DFT results

1. ordered MoS₀.₅Se₁.₅ [Cm], two-dimensional (2D) nanosheet, 2 ML: r2SCAN+rVV10 (remark: doubtful) electron affinity 3.9 eV
2. Al₂Se₃ [Cc], (010) face, 6.7 Å thick: PBEsol electron affinity 3.9 eV
3. ordered GaSe₀.₅S₀.₅, two-dimensional (2D) nanosheet: LDA electron affinity 4.1 eV
4. TiO2 [Pnma], (001) surface, 9.0 Å film: PBE electron affinity 4.0 eV [observed: TiO2 (rutile, P42/mnm): electron affinity 4 eV]
5. rock-salt ScN [Fm-3m], (001) surface, 8.9 Å film: PW91 electron affinity 3.2 eV
6. MgO [Fm-3m], (110) surface, 13.4 Å film: PBE electron affinity 2.5 eV [observed: MgO (Fm-3m): electron affinity 1 eV]
7. MgBe₃O₄ [P3m1], (11-20) face, 4.3 Å thick: HSE06@PBE electron affinity 1.9 eV
8. Nb₃N₅ [Cmcm], (001) face, 5.2 Å thick: LDA electron affinity 5.2 eV